Simulation summary

compound & space group & system & functional & remark & energetic preference for the best step site over the best terrace site (positive for accumulation at steps) [eV] & change in step formation energy per unit length when Co moves from a terrace site to a step site [meV/Å] & log₁₀(θ$_{step}$/θ$_{terrace}$) for the most favorable step and terrace sites in the dilute Boltzmann limit at 25 °C & log₁₀(θ$_{step}$/θ$_{terrace}$) for the most favorable step and terrace sites in the dilute Boltzmann limit at 200 °C & log₁₀(θ$_{step}$/θ$_{terrace}$) for the most favorable step and terrace sites in the dilute Boltzmann limit at 400 °C \\
\hline
hexagonal ruthenium metal & P6$_{3}$/mmc & cobalt impurity atom on the (0001) facet, unreconstructed vicinal (01$\bar{1}$9) surface, close-packed A-type step (square microfacet), alternating A and B steps, average terrace width 10.5 Å, one Co per 8.1 Å of step length & RPBE on rescaled PBEsol geometries & the same calculation in r2SCAN+rVV10 missed its lab check & 0.22 & -27 & 3.8 & 2.4 & 1.7 \\